[LDA] rhombohedral SnPbHf2O6 (R3m, #160) (remark: doubtful: it includes the strain energy of another functional's geometry): mixing enthalpy with respect to R3c PbHfO3 and R3c SnHfO3 = 4.159 meV atom⁻¹